{"compound": "monoclinic LuSbO₄", "space_group": "C2/m, no. 12", "method": "r2SCANh+SOC", "calculated direct band gap [eV]": 4.489}
{"compound": "tetragonal Ti₂VIr₂CuGa₂", "space_group": "P-4m2, no. 115", "method": "DFT (PBEsol)", "lowest Γ-point phonon frequency excluding acoustic modes (imaginary reported as negative) [cm^-1]": 80.74}
{"compound": "tetragonal TlBi intermetallic", "space_group": "P4/mmm, no. 123", "method": "DFT (r2SCAN)", "remark": "doubtful: it relaxed to a cell whose proportions differ from the given one's by over 8%", "electronic density of states near the Fermi level (within about 0.4 eV) [states/eV per atom]": 0.491}
{"compound": "orthorhombic Ca₂Sn₄Se₅S", "space_group": "Cmmm, no. 65", "method": "HISS", "average volume per atom [Å^3/atom]": 26}
{"compound": "tetragonal lutetium osmium silicide (LuOsSi₃)", "space_group": "I4mm, no. 107", "method": "optB86b-vdW", "average volume per atom [Å^3/atom]": 17}
{"compound": "orthorhombic Pt₂Cu₃Ni₃ intermetallic", "space_group": "Fmmm, no. 69", "method": "HSEsol", "calculated band gap [eV]": 0.0}
{"compound": "rhombohedral KNa₂Au₃SbAs", "space_group": "R3m, no. 160", "method": "DFT (r2SCAN)", "E_form [eV per atom]": -0.5}
{"compound": "monoclinic Sr₃Al₂As₃P", "space_group": "C2, no. 5", "system": "under uniaxial strain of -2.4% in the [100] direction", "method": "PET-OMat-S (machine-learned potential)", "remark": "without LO-TO splitting", "highest phonon wavenumber at q = 0 (without LO–TO splitting) [cm^-1]": 375}